Calculated properties

Crystal  Space group  System  Theory  Remark  Result  observed
trigonal NbTaC  P3m1  neutral missing Nb atom, 27-atom cell, from the pure elements  WC  doubtful: it includes the strain energy of another functional's geometry  formation energy 5.2 eV  -
rhombohedral Ni2Fe3  R-3m  -  PBEsol  -  density of states within about 0.2 eV of the Fermi level 1.146 states/eV per atom; spin polarisation near the Fermi level -64.56 %; largest spin moment on one atom 2.626 μB  Fe0.6Ni0.4 (alloy, Fm-3m): ordered moment 2.44 μB (polycrystal, for Fe, 298 K, disordered, neutron scattering)
(001)-oriented rock-salt silver chloride surface  -  13.6 Å film  HSE06@PBE  -  electron affinity 4.1 eV  AgCl (Fm-3m): electron affinity 3 eV
Pt3S2Se4  C2/m  -  rev-vdW-DF2  -  density of states within about 0.2 eV of the Fermi level 0.163 states/eV per atom  -